Zn3O4 (space group Fd-3m) was studied in DFT-r2SCAN, where its density of states within about 0.4 eV of the Fermi energy equals 0.809 states/eV per atom. Within DFT-r2SCAN, α-ThSi2-type CaSi2 (cell parameters taken from LaSi2) is found to have a density of states within about 0.2 eV of the Fermi energy of 0.259 states/eV per atom. Within DFT-PBEsol, Y2O2Se (space group P-3m1) is found to have a volume per atom of 16.9 A^3/atom. Re3C (space group Cmcm) (at 6 GPa) was studied in r2SCAN+rVV10, where its density of states within about 0.2 eV of the Fermi energy equals 0.257 states/eV per atom.